Crystal, Symmetry, System, Theory, Surface energy γ [J m⁻²]
ordered Sn₀.₅Si₂.₅C, Cm, "(010) slab, 3.6 Å film", DFT-PBE, 0.82